Simulation summary

When ordered Ge0.8Si0.2 [Imma] (+3% biaxial strain in (001), no Poisson relaxation) is calculated with GGA-PBEsol, the mean NN distance is 2.475 Å, the minimum distance from Si to its nearest neighbors is 2.429 Å and the longest Si–neighbour distance in the first coordination sphere is 2.462 Å. We ran LDA on the zirconium iron germanide Zr2Fe3Ge [P6_3/mmc] (-3.6% biaxial strain in (0001), no Poisson relaxation) and found that its mean NN distance is 2.472 Å, its minimum distance from Ge to its nearest neighbors is 2.430 Å and its longest Ge–neighbour distance in the first coordination sphere is 2.430 Å.